| formula | space group | theory | remark | result | experiment |
|---|---|---|---|---|---|
| rhombohedral AgInSe₂ (AISe) | R-3m | HSE06 | - | calculated minimum vertical gap between the valence and conduction bands 0.22 eV; calculated SOC-corrected band gap 0.10 eV | AgInSe2 (I-42d): band gap = 1.18 eV; AgInSe2 (chalcopyrite, I-42d): band gap = 1.24 eV (direct) |
| rhombohedral Mg₂SbBr₄ | R-3m | HSE06 | - | calculated minimum vertical gap between the valence and conduction bands 1.66 eV; calculated SOC-corrected band gap 0.63 eV | - |
| bixbyite aluminum(III) oxide | Ia-3 | r²SCAN | - | calculated minimum vertical gap between the valence and conduction bands 6.34 eV | Al2O3 (α, R-3c): band gap = 8.8 eV (300 K) |
| monoclinic TiSi₂O₆ | C2 | HSE06 | - | calculated minimum vertical gap between the valence and conduction bands 6.19 eV | - |
| orthorhombic La₂WO₆ | Fddd | HSE06 | - | calculated minimum vertical gap between the valence and conduction bands 3.98 eV | - |
| KLuO2 | R-3m | HSE06 | - | calculated minimum vertical gap between the valence and conduction bands 5.55 eV | - |
| CaNb2O6 | Pnma | HSE06 | - | calculated minimum vertical gap between the valence and conduction bands 4.66 eV; calculated SOC-corrected band gap 4.65 eV | - |
| monoclinic NaDyMgSe₃ | P2₁/c | HSE06 | 4f levels left out | calculated minimum vertical gap between the valence and conduction bands 2.90 eV; calculated SOC-corrected band gap 2.64 eV | - |
| cubic Mn₂Ti₃O₈ | P4₃32 | HSE06 | - | calculated minimum vertical gap between the valence and conduction bands 3.91 eV; D_calc 4.08 g/cm³; decomposition energy (negative if stable) 8 meV atom⁻¹ | - |
| orthorhombic KY₂CuTeSe₃ | Cmcm | HSE06 | - | calculated minimum vertical gap between the valence and conduction bands 2.20 eV; calculated SOC-corrected band gap 1.65 eV | - |
| cubic NbIrSi | F-43m | HSE06 | - | calculated minimum vertical gap between the valence and conduction bands 1.75 eV; calculated SOC-corrected band gap 1.13 eV | - |
| monoclinic La₆Ac₂O₁₀NF | P2/m | HSE06 | - | calculated minimum vertical gap between the valence and conduction bands 3.57 eV; calculated SOC-corrected band gap 3.49 eV | - |
| orthorhombic ZnBeGeSiN₄ | Pmn2₁ | HSE06 | - | calculated minimum vertical gap between the valence and conduction bands 4.67 eV; D_calc 4.96 g/cm³; decomposition energy (negative if stable) 47 meV atom⁻¹ | - |
| HfNb3O6 | R-3 | HSE06 | - | calculated minimum vertical gap between the valence and conduction bands 2.23 eV | - |
| rhombohedral K₄Sn₃GeO₆ | R3 | HSE06 | - | calculated minimum vertical gap between the valence and conduction bands 1.62 eV; calculated SOC-corrected band gap 1.60 eV | - |
| Na4LiInO4 | Pmmn | r²SCAN | - | calculated minimum vertical gap between the valence and conduction bands 2.42 eV | - |